Calculated properties

monoclinic In5Fe2Hf4 (#10) was studied in DFT-r2SCAN, where its resistivity times mean free path along worst axis equals 39.9 ×10⁻¹⁶ Ω m² and its spin polarisation of current equals 20 %.
orthorhombic Au2CaSi (#63) was studied in DFT-r2SCAN, where its resistivity times mean free path along worst axis equals 14.7 ×10⁻¹⁶ Ω m².
Within DFT-r2SCAN, rhombohedral Au17La2 (#166) is found to have a resistivity times mean free path along worst axis of 21.7 ×10⁻¹⁶ Ω m².
monoclinic Au4AgCu7 (#12) was studied in DFT-r2SCAN, where its resistivity times mean free path along worst axis equals 13.6 ×10⁻¹⁶ Ω m².
Within DFT-r2SCAN, orthorhombic Bi2GaPd3 (#36) is found to have a resistivity times mean free path along worst axis of 27.0 ×10⁻¹⁶ Ω m².
Within DFT-r2SCAN, rhombohedral AlAu4Mg2Sc (#166) is found to have a resistivity times mean free path along worst axis of 12.6 ×10⁻¹⁶ Ω m².
Within DFT-r2SCAN, trigonal RuScBiO6 (#163) is found to have a resistivity times mean free path along worst axis of 87.0 ×10⁻¹⁶ Ω m² and a spin polarisation of current of -4 %.
monoclinic BiP5 (#11) was studied in DFT-r2SCAN, where its resistivity times mean free path along worst axis equals 946 ×10⁻¹⁶ Ω m².
Within r2SCAN+U, trigonal Sn2NiBa3O9 (#164) is found to have a resistivity times mean free path along worst axis of 48.2 ×10⁻¹⁶ Ω m² and a spin polarisation of current of 100 %.
Within r2SCAN+rVV10, monoclinic PdCeNaSe3 (#11) is found to have a resistivity times mean free path along worst axis of 604 ×10⁻¹⁶ Ω m².
Within DFT-r2SCAN, orthorhombic CuLa4N2 (#63) is found to have a resistivity times mean free path along worst axis of 35.1 ×10⁻¹⁶ Ω m² and a spin polarisation of current of 5 %.
Within DFT-r2SCAN, orthorhombic MnVAs2 (#58) is found to have a resistivity times mean free path along worst axis of 25.5 ×10⁻¹⁶ Ω m² and a spin polarisation of current of -33 %.
orthorhombic SnCa6Ge2 (#71) was studied in DFT-r2SCAN, where its resistivity times mean free path along worst axis equals 172 ×10⁻¹⁶ Ω m² and its spin polarisation of current equals -4 %.
Within DFT-r2SCAN, orthorhombic Ga4Ag4La3 (#71) is found to have a resistivity times mean free path along worst axis of 30.5 ×10⁻¹⁶ Ω m².
tetragonal Au8Ag2Sb (#123) was studied in DFT-r2SCAN, where its resistivity times mean free path along worst axis equals 13.2 ×10⁻¹⁶ Ω m².
Within DFT-r2SCAN, Sc3Zn2Ga (P-3m1) is found to have a resistivity times mean free path along worst axis of 15.9 ×10⁻¹⁶ Ω m².
Within DFT-r2SCAN, tetragonal Ni15CrGe4 (#123) is found to have a resistivity times mean free path along worst axis of 50.4 ×10⁻¹⁶ Ω m² and a spin polarisation of current of 12 %.
hexagonal Sn2Ir3Ca (#191) was studied in DFT-r2SCAN, where its resistivity times mean free path along worst axis equals 36.4 ×10⁻¹⁶ Ω m².
Within DFT-r2SCAN, orthorhombic Y3BSe2 (#70) is found to have a resistivity times mean free path along worst axis of 193 ×10⁻¹⁶ Ω m².
Within DFT-r2SCAN, orthorhombic CuPtNi4 (#65) is found to have a resistivity times mean free path along worst axis of 8.09 ×10⁻¹⁶ Ω m² and a spin polarisation of current of 52 %.
Within DFT-r2SCAN, orthorhombic ZnLa2 (#63) is found to have a resistivity times mean free path along worst axis of 24.6 ×10⁻¹⁶ Ω m².
monoclinic CuPdSr3 (#11) was studied in DFT-r2SCAN, where its resistivity times mean free path along worst axis equals 27.8 ×10⁻¹⁶ Ω m².
Within DFT-r2SCAN, Sc4Co5Al (P4/mmm) is found to have a resistivity times mean free path along worst axis of 155 ×10⁻¹⁶ Ω m².
tetragonal Ni4ZrAs2 (#136) was studied in DFT-r2SCAN, where its resistivity times mean free path along worst axis equals 17.0 ×10⁻¹⁶ Ω m² and its spin polarisation of current equals 14 %.
tetragonal ZnYCa2 (#99) was studied in DFT-r2SCAN, where its resistivity times mean free path along worst axis equals 35.6 ×10⁻¹⁶ Ω m² and its spin polarisation of current equals -49 %.
Within DFT-r2SCAN, rhombohedral Y8CP3Se3 (#166) is found to have a resistivity times mean free path along worst axis of 40.1 ×10⁻¹⁶ Ω m².
tetragonal Ni7SiAs2P2 (#139) was studied in DFT-r2SCAN, where its resistivity times mean free path along worst axis equals 156 ×10⁻¹⁶ Ω m².
Within DFT-r2SCAN, rhombohedral HgNa6F12 (#148) is found to have a resistivity times mean free path along worst axis of 125 ×10⁻¹⁶ Ω m² and a spin polarisation of current of -100 %.
Within DFT-r2SCAN, SrMg2Zn4 (I4/mmm) is found to have a resistivity times mean free path along worst axis of 19.7 ×10⁻¹⁶ Ω m².
Ca2Rh5B2Bi (P4/mbm) was studied in DFT-r2SCAN, where its resistivity times mean free path along worst axis equals 29.1 ×10⁻¹⁶ Ω m².
Within DFT-r2SCAN, monoclinic Hf3In2S6 (#12) is found to have a resistivity times mean free path along worst axis of 177 ×10⁻¹⁶ Ω m².
Within DFT-r2SCAN, tetragonal Al2BaSi2 (#139) is found to have a resistivity times mean free path along worst axis of 83.4 ×10⁻¹⁶ Ω m².